Sc-N bond breaking by acid hydrolysis (H3O⁺, aqueous) in the Sc(OH)2(H2O)-NHSc(OH)2(H2O) cluster model of ScN, 3 further explicit waters, etchant at 1 mol/L, hydrolysis | ωB97M-V/SMD//B3LYP-D4 (remark: this method missed its lab check; includes the metal's uptake of water; the metal may hold too few waters; forms with a further bridge, which can be much lower, were left out) | relative electronic energy of the pre-reactive complex (separated reactants set to zero): -203.6 kJ/mol | electronic energy of the transition state relative to the separated reactants (Sc-N breaks and 2 H transfers): -150.5 kJ/mol | ΔE_elec of the product complex vs. separated reactants: -249.2 kJ/mol
low-k OSG Si-C scission by OH⁻(aq) with N(CH3)4⁺(aq) (cluster model Si(OSiH3)(OH)2-CH3), 3 further explicit waters, etchant at 1 mol/L, its parts already together, associative path | ωB97M-V/SMD//B3LYP-D4 (remark: this method missed its lab check) | relative electronic energy of the pre-reactive complex (separated reactants set to zero): -84.7 kJ/mol | electronic energy of TS1 (Si–O bond formation) relative to the isolated reactants: -28.8 kJ/mol | electronic energy ΔE of the addition intermediate referenced to the free reactants: -55.4 kJ/mol | electronic energy ΔE_el of the second TS (H transfer with rupture of the Si–C bond) referenced to the infinitely separated reactants: 53.3 kJ/mol | ΔE_elec of the product complex vs. separated reactants: -169.6 kJ/mol